DFT results

DFT (PBEsol) run on Q³ α-cristobalite SiO2(101) surface (4.9 SiOH nm⁻²), band of the Hf-Cl stretch of Cl bonded to Hf (the higher in wavenumber of 2 such; one mode per cell) at the reacting site after the step Si-O-H* + HfCl4 → Si-O-HfCl3* + HCl (earlier: SiCl4 binds at O-H and loses Cl as HCl, then H2O replaces the grafted group's Cl with OH, releasing HCl (three times)), slab model with a cell area of 1.6 nm² (remark: not checked against measurements; the product may have lower forms; less sure, as it couples to atoms that were held; rough, from few k-points) finished: IR band intensity per simulation cell (sum over both field directions parallel to the surface) = 18 km/mol
rev-vdW-DF2 run on hydroxylated (-111) surface of monoclinic HfO2 with 2.3 terminal OH/nm² and 2.3 bridging OH/nm², band of the bend of OH bonded to Hf (one mode per cell) at the reacting site before the step O-H* + GaEt3 → O-GaEt2* + C2H6, slab model with a cell area of 1.3 nm² (remark: not checked against measurements) finished: per-cell infrared absorption intensity for light polarized normal to the surface = 23 km/mol
DFT (PBEsol) run on NH2/H-terminated AlN(10-10) (one NH2 on each surface Al, one H on each surface N), band of the symmetric N-H stretch of weakly hydrogen-bonded NH2 bonded to Al (2 modes per cell) at the reacting site before the step N-H* + N-Hf(NH2)3* → (N)2Hf(NH2)2* + NH3 (earlier: HfCl4 binds at N-H and loses Cl as HCl, then NH3 replaces the grafted group's Cl with NH2, releasing HCl (three times)), slab model with a cell area of 0.9 nm² (remark: not checked against measurements; another conformer than in r2SCAN+rVV10; rough, from few k-points) finished: IR band intensity per simulation cell (sum over both field directions parallel to the surface) = 100 km/mol
r2SCAN+rVV10 run on clean (0001) face of α-phase Al2O3, band of the Mo-O stretch of O bonded to two Al and Mo (mixed with the skeletal bend at Al bonded to six O; one mode per cell) at the reacting site after the step MoF6 → MoF5* + F*, slab model with a cell area of 1.4 nm² (remark: not checked against measurements; the product may have lower forms) finished: per-cell infrared absorption intensity for light polarized normal to the surface = 31 km/mol
DFT (PBEsol) run on clean silicon (111)-2×2 with adatoms, band of the Si-H stretch of SiH bonded to two Cl and Si (one mode per cell) at the reacting site after the step SiH2Cl2(g) → SiHCl2* + H* (at an adatom and the nearest rest atom (bare Si and bare Si)), slab model with a cell area of 1.5 nm² (remark: not checked against measurements; the product may have lower forms; rough, from few k-points) finished: IR band intensity per simulation cell (sum over both field directions parallel to the surface) = 44 km/mol
rev-vdW-DF2 run on (SH + H)/Ge(100)-(2×1) with one pair on every dimer and all pairs oriented alike along the row, band of the Ge-S stretch of SH bonded to Ge (2 modes per cell) at the reacting site before the step S-H* + HfCl4 → S-HfCl3* + HCl, slab model with a cell area of 1.3 nm² (remark: not checked against measurements) finished: per-cell infrared absorption intensity for light polarized normal to the surface = 9.4 km/mol
r2SCAN+rVV10 run on bare Mo(110), band of the bend of CH bonded to two C and two Mo (mixed with the bend of CH bonded to two C and Mo; C-C stretch of CH bonded to two C and Mo; the 4th highest in wavenumber of 7 such; 2 modes per cell) at the reacting site before the step C5H5* + H* → CpH (earlier: CpH dissociates at a bond to H), 1.1 nm² cell (remark: not checked against measurements) finished: per-cell infrared absorption intensity for light polarized normal to the surface = 1.3 km/mol
DFT (PBEsol) run on pristine Ir(111) slab, band of the umbrella of CH3 bonded to Pt (2 modes per cell) at the reacting site after the step Pt(MeCp)Me3 → Pt(MeCp)Me2* + Me*, slab model with a cell area of 1.0 nm² (remark: not checked against measurements; other bonds also changed, which the equation doesn't show; the product may have lower forms) finished: per-cell infrared absorption intensity for light polarized normal to the surface = 4.3 km/mol
r2SCAN+rVV10 run on InGaZnO4 (amorphous, surface OH: 6.9 nm⁻²), band of the O-H stretch of OH bonded to two Zn (one mode per cell) at the reacting site before the step O-H* + AlMe3 → O-AlMe2* + CH4, slab model with a cell area of 1.2 nm² (remark: not checked against measurements; one small patch, and a learned potential made the glass) finished: per-cell infrared absorption intensity for light polarized normal to the surface = 13 km/mol
r2SCAN+rVV10 run on β-Si3N4(0001) with 6.0 NH2 and 6.0 NH per nm², band of the wag of NH2 bonded to Hf and Si (mixed with the rock of NH2 bonded to Si; twist of NH2 bonded to Hf and Si; the higher in wavenumber of 2 such; one mode per cell) at the reacting site after the step N-HfCl(NH2)2* + NH3 → N-Hf(NH2)3* + HCl (earlier: HfCl4 binds at N-H and loses Cl as HCl, then NH3 replaces the grafted group's Cl with NH2, releasing HCl (twice)), 1.5 nm² cell (remark: not checked against measurements; the product may have lower forms) finished: per-cell infrared absorption intensity for light polarized normal to the surface = 19 km/mol
r2SCAN+rVV10 run on bare Ru(0001), band of the C-H stretch of CH3 bonded to N (the 2nd highest in wavenumber of 3 such; one mode per cell) at the reacting site after the step SiMe3* → SiMe2* + Me* (earlier: SiMe3(NMe2) dissociates at its bond to NMe2), 1.0 nm² cell (remark: not checked against measurements; the product may have lower forms) finished: per-cell infrared absorption intensity for light polarized normal to the surface = 0.3 km/mol
rev-vdW-DF2 run on (-111) facet of monoclinic ZrO2 hydroxylated to 4.5 bridging OH sites per nm², band of the Hf-O stretch of O bonded to Hf and Zr (one mode per cell) at the reacting site after the step O-HfCl3* + H2O → O-HfCl2(OH)* + HCl (earlier: HfCl4 binds at O-H and loses Cl as HCl), slab model with a cell area of 1.3 nm² (remark: not checked against measurements; the product may have lower forms) finished: per-cell infrared absorption intensity for light polarized normal to the surface = 8.2 km/mol